Simulation summary

compound & space group & case & functional & result & measured \\
\hline
alpha-WO3 & P4/nmm, No. 129 & +0.75% (001) biaxial strain & HSE06@PBE & calculated smallest direct gap 2.189 eV & unstrained WO3 (P21/c): smallest direct gap 3.5 eV (direct optical gap, photoelectrochemical) \\
monoclinic ZnCd2BeSe4 & Pm, No. 6 & -0.75% (100) biaxial strain & revPBE & volume 25.5 Å³/atom & - \\